First-principles data

With DD-PBE0 on HSE06 geometries, we obtain for a pair made of copper substituting for zinc and sulfur substituting for oxygen in ZnO (charge +2, spin 1/2, about C1 symmetry, nucleus: O with 4 Zn at 1.94 to 1.99 Å, 5.43 Å from the atom with the most spin) an isotropic hyperfine parameter a for ¹⁷O of -5.74 MHz, a ¹⁷O dipolar hyperfine coupling T (A∥ = a_iso + 2T) of -1.91 MHz, a ¹⁷O nuclear quadrupole coupling e²Qq/h of -0.80 MHz and a Voronoi atomic spin population ρ of 0.012 electrons. With HSE, we obtain for Fe on Ga's site next to Zr on Ga's site in beta-Ga2O3 (C2/m) (charge +1, spin 5/2, on the Ga site with 6 O at a mean 2.00 Å and the Ga site with 6 O at a mean 2.00 Å, about C1 symmetry, nucleus: O with 1 Ga at 1.85 Å, 1 Fe at 2.01 Å and 1 Zr at 2.01 Å, 2.01 Å from the atom with the most spin) an isotropic hyperfine parameter a for ¹⁷O of -12.0 MHz, a ¹⁷O dipolar hyperfine coupling T (A∥ = a_iso + 2T) of -2.16 MHz, a ¹⁷O nuclear quadrupole coupling e²Qq/h of -3.75 MHz, an asymmetry of the EFG tensor of 0.45, a Voronoi atomic spin population ρ of 0.102 electrons and a net s-electron spin within the atom's projector augmented-wave sphere of 0.007 electrons. Calculations on a pair made of indium substituting for hafnium and nitrogen substituting for oxygen in m-HfO2 (charge +3, spin 1/2, on the O site with 3 Hf at a mean 2.08 Å, about C1 symmetry, nucleus: O with 1 N at 1.34 Å, 2 Hf at 2.23 to 2.50 Å and 1 In at 2.25 Å, 1.34 Å from the atom with the most spin) with DD-PBE0 on HSE06 geometries yield an isotropic hyperfine parameter a for ¹⁷O of -19.1 MHz, a ¹⁷O dipolar hyperfine coupling T (A∥ = a_iso + 2T) of -31.7 MHz, a ¹⁷O nuclear quadrupole coupling e²Qq/h of -11.3 MHz and a Voronoi atomic spin population ρ of 0.169 electrons. With HSE, we obtain for a pair made of carbon substituting for oxygen and fluorine substituting for oxygen in ordered Hf0.5Zr0.5O2 (Pc, No. 7) (polar orthorhombic phase, Hf and Zr in alternate (001) planes, charge -2, spin 1/2, on the O site with 1 Hf and 2 Zr at a mean 2.11 Å and the O site with 2 Hf and 2 Zr at a mean 2.19 Å, about C1 symmetry, nucleus: O with 2 Hf at 2.13 to 2.18 Å and 2 Zr at 2.14 to 2.18 Å, 2.18 Å from the atom with the most spin) an isotropic hyperfine parameter a for ¹⁷O of -2.12 MHz, a ¹⁷O dipolar hyperfine coupling T (A∥ = a_iso + 2T) of -6.71 MHz, a ¹⁷O nuclear quadrupole coupling e²Qq/h of -0.84 MHz, an asymmetry of the EFG tensor of 0.69, a Voronoi atomic spin population ρ of 0.082 electrons and a p-orbital spin population in the atom's PAW sphere of 0.020 electrons. Calculations on chromium substituting for tin in cassiterite (SnO2) (charge -1, spin 3/2, about D2h symmetry, nucleus: O with 3 Sn at 2.06 to 2.07 Å, 4.27 Å from the atom with the most spin, mean of 8 alike) with DD-PBE0 on HSE06 geometries yield an isotropic hyperfine parameter a for ¹⁷O of -0.28 MHz, a ¹⁷O dipolar hyperfine coupling T (A∥ = a_iso + 2T) of -0.16 MHz, a ¹⁷O nuclear quadrupole coupling e²Qq/h of 6.59 MHz and a Voronoi atomic spin population ρ of 0.001 electrons. With DD-PBE0 on HSE06 geometries, we obtain for a pair made of zinc substituting for aluminum and hydrogen in an interstitial position in α-Al2O3 (R-3c, No. 167) (charge +2, spin 1, about C1 symmetry, nucleus: O with 4 Al at 1.87 to 2.02 Å, 2.49 Å from the atom with the most spin) an isotropic hyperfine parameter a for ¹⁷O of -9.48 MHz, a ¹⁷O dipolar hyperfine coupling T (A∥ = a_iso + 2T) of -9.31 MHz, a ¹⁷O nuclear quadrupole coupling e²Qq/h of -0.99 MHz and a Voronoi atomic spin population ρ of 0.103 electrons. Calculations on a pair made of fluorine substituting for oxygen and titanium substituting for hafnium in HfSiO4 (I4_1/amd, No. 141) (charge -1, spin 1, about Cs symmetry, nucleus: O with 1 Si at 1.60 Å, 1 Hf at 2.17 Å and 1 Ti at 2.19 Å, 2.19 Å from the atom with the most spin, mean of 2 alike) with DD-PBE0 on HSE06 geometries yield an isotropic hyperfine parameter a for ¹⁷O of 3.02 MHz, a ¹⁷O dipolar hyperfine coupling T (A∥ = a_iso + 2T) of 0.45 MHz, a ¹⁷O nuclear quadrupole coupling e²Qq/h of -2.75 MHz and a Voronoi atomic spin population ρ of 0.026 electrons. Calculations on yttrium substituting for titanium in rutile (TiO2) (charge 0, spin 1/2, about C1 symmetry, nucleus: O with 3 Ti at 1.93 to 2.04 Å, 2.73 Å from the atom with the most spin) with HSE yield an isotropic hyperfine parameter a for ¹⁷O of -6.52 MHz, a ¹⁷O dipolar hyperfine coupling T (A∥ = a_iso + 2T) of -5.41 MHz, a ¹⁷O nuclear quadrupole coupling e²Qq/h of 1.81 MHz, an asymmetry of the EFG tensor of 0.81, a Voronoi atomic spin population ρ of 0.030 electrons and a net s-electron spin within the atom's projector augmented-wave sphere of 0.001 electrons. Calculations on a pair made of hafnium substituting for silicon and zirconium substituting for silicon in α-quartz SiO2 (P3_221, No. 154) (charge -1, spin 1/2, about C1 symmetry, nucleus: O with 1 Si at 1.59 Å and 1 Zr at 1.97 Å, 1.97 Å from the atom with the most spin) with DD-PBE0 on HSE06 geometries (remark: a lower, rearranged state exists) yield an isotropic hyperfine parameter a for ¹⁷O of -8.94 MHz, a ¹⁷O dipolar hyperfine coupling T (A∥ = a_iso + 2T) of -1.92 MHz, a ¹⁷O nuclear quadrupole coupling e²Qq/h of -2.73 MHz and a Voronoi atomic spin population ρ of 0.018 electrons. With r²SCAN on HSE06 geometries, we obtain for Ga on Zr's site next to Sc on Zr's site in monoclinic ZrO2 (P21/c) (charge -1, spin 1/2, about C1 symmetry, nucleus: O with 3 Zr at 2.05 to 2.20 Å, 2.73 Å from the atom with the most spin) (remark: this charge is never the stable one; in a test radical the isotropic part was over 25% off the all-electron value) an isotropic hyperfine parameter a for ¹⁷O of -12.8 MHz and a ¹⁷O dipolar hyperfine coupling T (A∥ = a_iso + 2T) of -9.92 MHz. Calculations on Ga on Mg's site in MgO (Fm-3m) (charge 0, spin 1/2, about Oh symmetry, nucleus: O with 5 Mg at 2.06 to 2.11 Å and 1 Ga at 2.19 Å, 2.19 Å from the atom with the most spin, mean of 6 alike) with PBEsol on HSE06 geometries (remark: this charge is never the stable one) yield an isotropic hyperfine parameter a for ¹⁷O of -109 MHz, a ¹⁷O dipolar hyperfine coupling T (A∥ = a_iso + 2T) of -9.20 MHz, a ¹⁷O nuclear quadrupole coupling e²Qq/h of -1.47 MHz and a Voronoi atomic spin population ρ of 0.070 electrons. With r²SCAN on HSE06 geometries, we obtain for ruthenium substituting for titanium in tetragonal SrTiO3 (I4/mcm, No. 140) (charge +2, spin 1, about C1 symmetry, nucleus: O with 1 Ti at 1.96 Å, 1 Ru at 1.97 Å and 2 Sr at 2.72 to 2.76 Å, 1.97 Å from the atom with the most spin) (remark: some of the distortion may be the host's own; in a test radical the isotropic part was over 25% off the all-electron value) an isotropic hyperfine parameter a for ¹⁷O of -3.93 MHz and a ¹⁷O dipolar hyperfine coupling T (A∥ = a_iso + 2T) of 3.51 MHz. With r²SCAN on HSE06 geometries, we obtain for a pair made of molybdenum substituting for indium and fluorine in an interstitial position in cubic In2O3 (charge 0, spin 1, on the In site with 6 O at a mean 2.19 Å, about C1 symmetry, nucleus: O with 1 Mo at 1.96 Å and 2 In at 2.10 to 2.17 Å, 1.96 Å from the atom with the most spin) (remark: in a test radical the isotropic part was over 25% off the all-electron value) an isotropic hyperfine parameter a for ¹⁷O of -3.22 MHz and a ¹⁷O dipolar hyperfine coupling T (A∥ = a_iso + 2T) of -2.75 MHz. Calculations on a pair made of nitrogen substituting for oxygen and hydrogen in an interstitial position in quartz-type GeO2 (charge +1, spin 1/2, about C1 symmetry, nucleus: O with 2 Ge at 1.73 to 1.75 Å, 2.73 Å from the atom with the most spin) with DD-PBE0 on HSE06 geometries yield an isotropic hyperfine parameter a for ¹⁷O of -8.30 MHz, a ¹⁷O dipolar hyperfine coupling T (A∥ = a_iso + 2T) of -4.50 MHz, a ¹⁷O nuclear quadrupole coupling e²Qq/h of -7.51 MHz and a Voronoi atomic spin population ρ of 0.022 electrons.